Calculated properties

AuCl₄Ga in P-1 | PBEsol+D3(BJ) | theoretical band gap 2.57 eV
Ga3Al5PAs7 in Pm, +1.6% uniaxial strain along [001], other dimensions held | HSEsol | theoretical band gap 1.75 eV
C₃Ge₄Si in Pmm2, at p = 2 GPa | r²SCANh | theoretical band gap 0.60 eV
Mn2IrO4 in Cmmm | LDA | theoretical band gap 0.00 eV